DFT results

| Compound | Symmetry | Functional | Result | lab value |
|---|---|---|---|---|
| hexagonal CsGdTeS | P-6m2 | HSE | calculated least direct gap 1.92 eV; calculated band gap with spin-orbit coupling 1.70 eV | - |
| triclinic Mg5I2O12 | P1 | r²SCAN | calculated least direct gap 3.33 eV; calculated band gap with spin-orbit coupling 3.31 eV | - |
| monoclinic FrSeO2F | P2_1/m | HSE | calculated least direct gap 5.06 eV; calculated band gap with spin-orbit coupling 5.02 eV; calculated least direct gap with spin-orbit coupling 5.02 eV | - |
| rhombohedral CuSn2TeS3 | R-3m | HSE | calculated least direct gap 1.00 eV; calculated band gap with spin-orbit coupling 0.46 eV; calculated least direct gap with spin-orbit coupling 0.96 eV | - |
| Ra2ZnIrO6 | Fm-3m | HSE | calculated least direct gap 1.86 eV | - |
| tetragonal thallium cerium telluride Tl9CeTe6 | I4/m | HSE | calculated least direct gap 1.17 eV | - |
| tetragonal calcium tin telluride Ca3SnTe4 | P4/mmm | GW (G0W0 from r2SCAN) | calculated least direct gap 1.11 eV; quasiparticle weight at valence top 0.76; quasiparticle weight at conduction bottom 0.76; calculated band gap with spin-orbit coupling 0.97 eV; calculated least direct gap with spin-orbit coupling 0.97 eV | - |
| monoclinic K3Al4(PO4)2F9 | P2_1/m | HSE | calculated least direct gap 7.55 eV; calculated band gap with spin-orbit coupling 7.55 eV | - |
| cubic GeSi7 | P-43m | HSE | calculated least direct gap 0.97 eV; calculated band gap with spin-orbit coupling 0.95 eV | - |
| monoclinic potassium cerium neptunium oxide K3CeNp2O9 | Cm | HSE | calculated least direct gap 2.94 eV | - |
| monoclinic manganese molybdenum sulfide MnMo2S4 | C2/m | HSE | calculated least direct gap 1.11 eV | - |
| BiGa2S4 | P4/nnc | HSE | calculated least direct gap 3.44 eV; calculated band gap with spin-orbit coupling 2.40 eV; calculated least direct gap with spin-orbit coupling 2.61 eV | - |
| C8H24O4P2S | P42/nmc | HSE | calculated least direct gap 5.79 eV; calculated band gap with spin-orbit coupling 5.79 eV | - |
| C11H6ClMnO4S | P-1 | HSE | calculated least direct gap 3.74 eV; calculated band gap with spin-orbit coupling 3.73 eV | - |
| monoclinic GeO2 (germanium dioxide) | C2/c | HSE | calculated least direct gap 5.71 eV; calculated band gap with spin-orbit coupling 5.56 eV | GeO2 (rutile, P42/mnm): band gap 4.68 eV |
| monoclinic C14H12Cl4Sn | C2/c | HSE | calculated least direct gap 4.04 eV; calculated band gap with spin-orbit coupling 3.73 eV; calculated least direct gap with spin-orbit coupling 4.05 eV | - |
| cubic KEuHgBi intermetallic | F-43m | HSE | calculated least direct gap 1.10 eV | - |
| orthorhombic NH4ZrSnF7 | Pmna | HSE | calculated least direct gap 5.41 eV; calculated band gap with spin-orbit coupling 5.21 eV; calculated least direct gap with spin-orbit coupling 5.41 eV | - |
| orthorhombic ZnN6O14 | Fdd2 | HSE | calculated least direct gap 3.10 eV; calculated band gap with spin-orbit coupling 3.10 eV | - |
| monoclinic thallium cobalt protactinium oxide Tl3Co2PaO6 | C2/m | HSE | calculated least direct gap 1.49 eV; calculated band gap with spin-orbit coupling 0.95 eV | - |
| monoclinic CrO2 (chromium dioxide) | C2/m | HSE | calculated least direct gap 0.81 eV | - |
| tetragonal palladium chromium tin oxide PdCrSnO6 | P4_2nm | HSE | calculated least direct gap 2.33 eV; calculated band gap with spin-orbit coupling 2.25 eV | - |
| trigonal FeBPO4(OH)2 | P3_221 | HSE | calculated least direct gap 4.02 eV | - |
| triclinic C14H14MnN10 | P-1 | HSE | calculated least direct gap 2.33 eV | - |
| rhombohedral rubidium manganese oxide Rb3Mn2O8 | R-3m | HSE | calculated least direct gap 0.29 eV | - |
| monoclinic CoF3 (cobalt trifluoride) | C2/c | GW (G0W0 from r2SCAN) | calculated least direct gap 2.76 eV; calculated band gap with spin-orbit coupling 2.69 eV; quasiparticle weight at valence top 0.60; quasiparticle weight at conduction bottom 0.58 | - |
| trigonal strontium platinum vanadium oxide SrPtV2O8 | P-3m1 | HSE | calculated least direct gap 3.58 eV; calculated band gap with spin-orbit coupling 3.38 eV; calculated least direct gap with spin-orbit coupling 3.51 eV | - |
| inverse spinel magnesium gallate | Imma | HSE | calculated least direct gap 4.55 eV; calculated band gap with spin-orbit coupling 4.55 eV | - |
| orthorhombic CsCrO3Cl (cesium chlorochromate) | Pnma | HSE | calculated least direct gap 4.41 eV; calculated band gap with spin-orbit coupling 4.39 eV | - |
| triclinic C18H15ClN2 | P-1 | HSE | calculated least direct gap 3.19 eV; calculated band gap with spin-orbit coupling 3.16 eV | - |
| CsHgPu2Cl8 | P2/m | HSE | calculated least direct gap 0.16 eV | - |
| monoclinic cesium lanthanum yttrium oxide Cs3La2YO6 | C2/m | HSE | calculated least direct gap 4.03 eV; calculated band gap with spin-orbit coupling 3.93 eV | - |